Computed values

[ωB97M-V//ωB97X-D3(BJ)] the gas-phase dissociative electron attachment e⁻ + PCl2(SH) → PCl2⁻ + SH (remark: not checked against measurements): thermodynamic energy threshold E_thr at 0 K = 1.04 eV
[ωB97M-V/C-PCM//B3LYP-D4] the aqueous cleavage of the Si-N bond of Si(NH2)2(OH)-N(SiH3)2 (a cluster model of silicon nitride) by acid hydrolysis with H3O⁺, 3 further explicit waters, etchant at 1 mol/L, associative path (remark: this method missed its lab check): Gibbs energy ΔG at 25 °C of the third intermediate (an adduct) referenced to infinitely separated reactants = -34.9 kJ/mol, Gibbs free energy change at 25 °C from the separated reactants to transition state 4 (in which 3 H transfers occur) = 19.2 kJ/mol, ΔG(INT4) vs. separated reactants (adduct, 25 °C) = -49.3 kJ/mol, Gibbs free energy at 25 °C of the fifth transition structure (breaking Si–N bond) referenced to the infinitely separated reactants = -38.3 kJ/mol, Gibbs energy ΔG of the post-reactive complex relative to the reactants at infinite separation (25 °C) = -98.4 kJ/mol
[r²SCAN with semicore states] amorphous In-Ga-Zn oxide (In:Ga:Zn = 1:1:4), O atom (bonded to 1 In and 3 Zn at 1.95 to 2.13 Å), defect-free, quenched sample 1 (remark: such values missed their lab check; a learned potential made the glass): ¹⁷O C_Q = -3.15 MHz
[PBE0-D3(BJ)//ωB97X-D3(BJ)] the gas-phase dissociative ionization e⁻ + TaCl5(NHMe2) → TaCl4(NHMe2) + Cl⁺ + 2 e⁻ (remark: not checked against measurements): thermodynamic energy threshold E_thr at 0 K = 16.65 eV
[scalar-relativistic r²SCAN] isolated system of one neutral magnesium atom and one neutral vanadium atom, lowest electronic state found: E(HOMO) at a distance of 0.15 Å = -5.50 eV, E(HOMO) at a distance of 0.2 Å = -5.21 eV, E(HOMO) at a distance of 0.25 Å = -4.67 eV, E(HOMO) at a distance of 0.3 Å = -4.29 eV, E(HOMO) at a distance of 0.35 Å = -3.12 eV, E(HOMO) at a distance of 0.4 Å = -3.21 eV
[DFT-HSE06] Si4O5N2 on Si(001), Si dangling bond (backed by three Si, a model of the Pb1 centre) with added O near the interface, 1.1 Å into the Si from interface 2 (remark: one site in one model; the site was built around H, so may be tight; a lower structure may be missing; the passivant also bonds to other atoms; not checked against measurements): binding energy of O relative to a free O atom (positive if bound), charge state -1 before and after binding = 5.82 eV, O binding energy with respect to the isolated atom, Fermi energy at the centre of the Si band gap (positive if binding is favourable) = 5.26 eV, binding energy relative to an isolated O atom with the Fermi level at the Si conduction band minimum (positive = bound) = 5.82 eV
[ωB97M-V/SMD//B3LYP-D4 with no outer waters] aqueous conversion of [Ba(HO2)(OH)(H2O)6] (distorted dodecahedral, singlet, ligand bound by 1 O, protonated at O) to [Ba(HO2)(OH)(H2O)3] (trigonal prismatic, singlet, ligand bound by 1 O and 1 OH, protonated at coordinated O), balanced by liquid water; ligand, in any protonation state: peroxide (remark: not checked against measurements): standard Gibbs energy change at 25 °C = 2.1 kJ/mol
[PBEsol ΔSCF on HSE06 geometries] amorphous In3GaZn2O8 with an amorphous HfO2 overlayer, Zn atom (bonded to 3 O at 1.84 to 2.07 Å and 1 N at 1.92 Å; bonded to the added N; 1.9 Å into the amorphous In3GaZn2O8 from the interface) at N on O's site with added H (charge +3; spin moment 1 μB; 1.8 Å into the amorphous In3GaZn2O8 from the interface) in a stack (remark: atoms' shifts narrowly missed their lab check; one small model of the interface; includes a wider rearrangement of the stack; atoms move off their sites; a lower structure may be missing): initial-state component of the Zn 2p binding-energy shift, referenced to the average peak position inside the pristine a-In3GaZn2O8 = 0.72 eV, final-state contribution to the Zn 2p core-level shift relative to the mean line inside defect-free amorphous In3GaZn2O8 = -0.51 eV
[scalar-relativistic PBE0] isolated system of one neutral chromium atom and one neutral lanthanum atom, lowest electronic state found, head-on collision, by centre-of-mass energy (remark: not checked against measurements): minimum interatomic separation R_min in a collision at 1 eV = 1.826 Å, minimum interatomic separation R_min in a collision at 3 eV = 1.715 Å, minimum interatomic separation R_min in a collision at 10 eV = 1.540 Å, minimum interatomic separation R_min in a collision at 30 eV = 1.330 Å, minimum interatomic separation R_min in a collision at 100 eV = 1.076 Å, minimum interatomic separation R_min in a collision at 300 eV = 0.853 Å
[RPBE ΔSCF on r²SCAN+rVV10 geometries] Mo(110) (clean surface), surface Mo atom (bonded to 10 Mo, and to Hf and I of the adsorbate; level with the adsorbate-free surface's top heavy atom; one of 4 alike) beside intact adsorbed HfI4, coverage 0.89 per nm² (remark: its lab check passed, but had no case like this; partly dissociated, with a bond stretched by over 18%): E_B(Mo 3d5/2) (E_F = 0, calibrated to one experimental line) = 227.65 eV, Mo 3d5/2 relative binding energy (substrate line set to zero) = -0.25 eV
[LAK on r²SCAN geometries] non-crystalline In-Zn oxide of metal composition In:Zn = 1:3, Zn atom (bonded to 4 O; 3.47 Å from the defect) at an O vacancy holding one H (charge +1; as H on metal; the missing O was bonded to 1 In and 3 Zn; nearest metals Zn at 1.7 Å, In at 2.1 Å, Zn at 2.2 Å, Zn at 2.5 Å and Zn at 3.1 Å) (remark: such values missed their lab check; a learned potential made the glass): QCC C_Q for Zn-67 = -17.9 MHz
[rev-vdW-DF2//r²SCAN+rVV10] bare TiN(100), reaction HfCl4 → HfCl3* + Cl* at a full inhibitor layer of butanethiol (bound by BuSH → C4H9S* + ½ H2; 5.6 per nm²), 1.78 nm² cell (remark: not checked against measurements; from a constrained structure, not a true saddle; the inhibitors move aside, over an unknown barrier; the reference layer relaxed to a lower form; the top may be a constrained point on the way into the layer): saddle-point energy relative to the isolated reactants = 2.37 eV, activation barrier from the adsorbed state = 2.66 eV, change in transition-state energy due to the inhibitor (inhibited − uninhibited, most favorable site on each) = 4.04 eV
[PBEsol (partly with r²SCAN force constants) + T-matrix and Boltzmann transport] ZB gallium arsenide, Mo-on-Ga substitution, charge +1, 2 unpaired electrons, no free-carrier scattering, 1e20 defects/cm³ (remark: the same calculation in r2SCAN missed its lab check on dopants that give free carriers; the defect's scattering is probably a little low; leaves out scattering by the defect's spin or reorientation; from a small supercell, whose images affect the defect strongly): lattice contribution to the thermal conductivity at 200 K = 37.1 W/m·K, lattice contribution to the thermal conductivity at 400 K = 19.7 W/m·K, lattice contribution to the thermal conductivity at 600 K = 13.2 W/m·K
[ωB97X-D3(BJ)] bimolecular gas-phase abstraction step OH + In(CH3)3 → H2O + In(CH2)(CH3)2: S(TS) − S(separated reactants) at 298 K and 1 bar on the doublet spin surface = -144.9 J/(mol K), zero-point vibrational energy contribution to the enthalpy of activation from separated reactants along the doublet path = -2.3 kJ/mol
[ωB97M-V//ωB97X-D3(BJ)] gaseous OsMe2, name: dimethylosmium: ΔE_relax (cation, neutral geometry → cation geometry) = -0.07 eV, energy change on structural relaxation of the anion after vertical electron attachment = -0.44 eV
[LAK on r²SCAN geometries] amorphous Ga-Zn oxide (Ga:Zn = 5:1), Ga atom (neighbours O at 1.82, 1.83, 1.86 and 1.88 Å; H at 2.19 Å; nearest metal Ga at 3.01 Å; 2.19 Å from the defect) at interstitial H (charge 0; as H on metal; nearest metals Zn at 1.9 Å, Ga at 1.9 Å, Ga at 2.2 Å, Ga at 2.9 Å and Zn at 2.9 Å) (remark: a learned potential made the glass; the isotropic part lacks core polarization; this form is never the stable one in HSE06): Ga-69 isotropic HFCC = -60.5 MHz, principal hyperfine parameter A_ii(⁶⁹Ga), smallest by absolute value = -58.0 MHz, intermediate-magnitude principal value of the ⁶⁹Ga hyperfine tensor = -61.5 MHz, ⁶⁹Ga hyperfine coupling A_zz (largest-magnitude principal value) = -62.1 MHz
[LAK on r²SCAN geometries] 4H-SiC (space group P6₃mc) in which B replaces 2.78% of the C atoms (1.3×10²¹ cm⁻³), periodic array of neutral dopants, site beside 4 Si (quasi-cubic), at the undoped r2SCAN lattice, site symmetry 3m, no spin-orbit coupling (remark: not checked against measurements; another form is close in energy, and other methods may prefer it; its carriers are neither clearly free nor bound): supercell magnetic moment per dopant atom = 0.62 μB, atom-resolved magnetic moment M(B) = 0.11 μB, magnetization on the sites adjacent to B = 0.07 μB
[DFT-r2SCAN] amorphous InGaZnO4 (cooled at 270 K/ps), O atom (neighbours Ga at 1.85 Å (which has 3 O), Zn at 1.94 Å (4 O), In at 2.19 Å (6 O), Zn at 2.34 Å (4 O); 2.92 Å from the defect) at an O vacancy (charge +1; the missing O was bonded to 2 Ga and 1 Zn; nearest metals Ga at 1.8 Å, Ga at 2.0 Å, Zn at 2.5 Å, Zn at 3.1 Å and In at 3.3 Å) (remark: a learned potential made the glass; this form is never the stable one in HSE06): local s spin magnetization inside the PAW sphere = 0.003 electrons, l = 1 projected spin population in the atom's PAW augmentation sphere = 0.037 electrons
[scalar-relativistic r²SCAN] isolated system of one neutral zinc atom and one neutral strontium atom, lowest electronic state found, spin-unrestricted: ⟨S²⟩(R = 2 Å) = 2.01, ⟨S²⟩(R = 2.2 Å) = 2.01, ⟨S²⟩(R = 2.4 Å) = 2.01, ⟨S²⟩(R = 2.6 Å) = 2.01, ⟨S²⟩(R = 2.8 Å) = 0.00, ⟨S²⟩(R = 3 Å) = 0.00
[detailed balance with unit sticking on r²SCAN+rVV10//rev-vdW-DF2] surface-bound CH3CH2CHCH2 on PtSi (011) in the b < a < c axis setting, Si-terminated (remark: the same calculation in rev-vdW-DF2 missed its lab check on binding energies): log10 k_des (s⁻¹) at 200 °C = -4.2, log10 k_des (s⁻¹) at 300 °C = -0.3, log10 k_des (s⁻¹) at 400 °C = 2.4
[rev-vdW-DF2] the reaction CH3C(CH3)CH3* → CH3C(CH2)CH3* + H* on Ru/Si-terminated CsCl-type RuSi(110) (remark: this method missed its lab check): intrinsic activation energy of the surface step, from the adsorbed reactant = 0.50 eV
[RPBE] interstitial O at the coincidence interface of C54 TiSi2(001) with Si-terminated 3C-SiC(111), one solute atom per 0.59 nm², matched at 3:7 surface cells, rotated by 10.7°, SiC strained by 1.6% and 1%, with a the shortest axis and c the longest (remark: not checked against measurements; an idealized interface, with no sites tried inside the SiC): segregation energy at the most stable site, relative to an interstitial site in bulk TiSi2 (negative = favourable) = -2.28 eV
[transition-state theory on rev-vdW-DF2//r²SCAN+rVV10] bare Ru(0001) slab, reaction [C5H7O2]* + Ru(PhEt)(Et-chd) → [C5H7O2]Ru(PhEt)* + Et-chd (Ru(PhEt)(Et-chd) = (1-ethyl-1,4-cyclohexadiene)(ethylbenzene)ruthenium) at a full inhibitor layer of acetylacetone (enol) (bound by Hacac → C5H7O2* + ½ H2; 2.5 per nm²), less one molecule per cell,, 1.57 nm² cell, gas at 10 Pa (remark: not checked against measurements; from a constrained structure, not a true saddle; the constraint may raise the top; the true top may be higher; with estimated vibrations): E_a(from adsorbed state, 250 °C) in the Arrhenius rate law = 2.33 eV, log10 of the rate constant from the adsorbed state in s⁻¹ at 250 °C = -7.4, base-10 logarithm of the reactive sticking coefficient, 250 °C = -17.7
[PBEsol ΔSCF on HSE06 geometries] SiO2 on Si0.75Ge0.25(001) strained to Si, O atom (bonded to 2 Si at 1.61 to 1.62 Å with an angle of 157°; 4.7 Å into the amorphous SiO2 from the interface) in a stack (remark: atoms' shifts narrowly missed their lab check; one small model of the interface; the alloy is an ordered stand-in): O 1s core-level shift with respect to the mean binding energy in the a-SiO2 interior = 0.13 eV, initial-state shift ΔE_B of the O 1s level relative to its mean in the interior of the amorphous SiO2 = 0.18 eV, final-state term of ΔE_B(O 1s) relative to the mean line inside the a-SiO2 = -0.05 eV
[unimolecular rate theory on PBE0-D3(BJ)] gaseous CH2CHCHCH2, 10 Pa in 100 Pa of N2 (remark: the same calculation in ωB97M-V missed its lab check on main-group rates; faster routes may be missing): log10 of the upper-bound overall first-order rate of one-step unimolecular decomposition in s⁻¹ at 100 °C = -38.3, log10 of the upper-bound overall first-order rate of one-step unimolecular decomposition in s⁻¹ at 200 °C = -26.5, log10 of the upper-bound overall first-order rate of one-step unimolecular decomposition in s⁻¹ at 300 °C = -18.8, log10 of the upper-bound overall first-order rate of one-step unimolecular decomposition in s⁻¹ at 400 °C = -13.4, temperature at which the maximum estimate of the total one-step unimolecular dissociation rate reaches 0.01 s⁻¹ = 785 °C
[ωB97M-V/SMD//B3LYP-D4] aqueous cleavage of the Ga-N bond of [Ga(OH)3-NH2]⁻ (a cluster model of GaN in an alkali) by acid hydrolysis with H3O⁺, 3 further explicit waters, etchant at 1 mol/L, hydrolysis (remark: this method missed its lab check; the change with temperature is unreliable; the metal has fewer neighbors than in many solids, so may react far more easily than its film; the metal may hold too few waters; ωB97M-V's barriers on metals are below measured ones): Δ‡G at 80 °C (greatest increase from the reactants or any preceding local minimum) = 39.1 kJ/mol, log10 k (Eyring, per bond, k in s⁻¹, 80 °C, 1 M etchant) = 7.1, Δ‡G at 160 °C (greatest increase from the reactants or any preceding local minimum) = 39.4 kJ/mol, log10 k (Eyring, per bond, k in s⁻¹, 160 °C, 1 M etchant) = 8.2
[TASK on r²SCAN geometries] GaN (P63mc) with Se on 1.39% of the N sites (6.1×10²⁰ cm⁻³), periodic array of neutral dopants, at the undoped r2SCAN lattice, no spin-orbit coupling (remark: the same calculation in HSE06 missed its lab check): cc component of the optical mass tensor for undoped host bands rigidly filled to the same electron density = 0.333 mₑ, optical effective mass perpendicular to the c axis (undoped host, rigid bands, same electron concentration) = 0.379 mₑ
[B2GP-PLYP-D3(BJ)//ωB97X-D3(BJ)] Cl atom elimination from WCl5 upon gas-phase electron capture to leave the WCl4⁻ anion (remark: not checked against measurements): thermodynamic energy threshold E_thr at 0 K = 0.78 eV
[HSE06 on r²SCAN+rVV10 geometries] ZrO2:In (6.25 cat%) in the monoclinic P21/c phase with compensating V_O on 1.56% of sites, stress-free, one quasi-random Zr30In2O63 cell (remark: not checked against measurements): energy of the highest filled state with respect to the polar Pca2_1 phase's, with the anions as the alignment reference = 0.00 eV, ΔE_CBM vs polar Pca21 phase (anion alignment) = -0.07 eV
[r²SCAN on r²SCAN+rVV10 geometries] amorphous HfO2 surface with OH at an areal density of 6.7 nm⁻², Si atom (in C3H7Cl2Si; bonded to C and 2 Cl, and to O of the surface) of reacted Si(nPr)Cl3 (split into C3H7Cl2Si (on O) and Cl (on Hf)), coverage 0.84 per nm² (remark: one small patch, and a learned potential made the glass; other products may be lower): ground-state Bader charge of Si = 2.91 e, QTAIM charge of Si in the presence of the core hole, including the hole's charge = 2.35 e, extra electrons in the adsorbate's Bader volumes with the core hole relative to the ground state (overestimate of charge transfer) = 0.27
[HSE06 ΔSCF on r²SCAN+rVV10 geometries] gaseous 2,3-dimethyl-1,3-butadiene (dmbd), C atom (bonded to 2 H and C; one of 2 alike), isolated molecule: carbon 1s ionisation energy referred to the vacuum level and calibrated against one measured line = 289.69 eV, C 1s chemical shift referenced to the carbon atom bonded to 4 H in the free CH4 molecule = -1.15 eV
[optB88-vdW//r²SCAN+rVV10] amorphous SiO2 with 4.1 OH per nm², reaction Ru(dmbd)(CO)3 → Ru(dmbd)(CO)2* + CO (Ru(dmbd)(CO)3 = tricarbonyl(2,3-dimethylbutadiene)ruthenium) at a full inhibitor layer of butylphosphonic acid (bound by BuPO3H2 + OH* → PC4H10O3* + H2O; 3.4 per nm²), less one molecule per cell,, 1.45 nm² cell (remark: not checked against measurements; from a constrained structure, not a true saddle; one patch of a glass that a learned potential made; the constraint may raise the top; the slab has a lower form; the true top may be higher): saddle-point energy relative to the isolated reactants = 1.79 eV, activation barrier from the adsorbed state = 2.95 eV